{"compound": "BaCuF4", "space_group": "Cmc2_1", "system": "(0 1 0)-oriented surface, top layer F, then F and Ba", "method": "r2SCAN", "tensile surface stress averaged over directions [N/m]": 0.6}
{"compound": "Ti6CO3N2", "space_group": "C2/m", "system": "(20-1) surface, ending in half a plane of O over 3 Ti", "method": "r2SCAN", "tensile surface stress averaged over directions [N/m]": 1.2}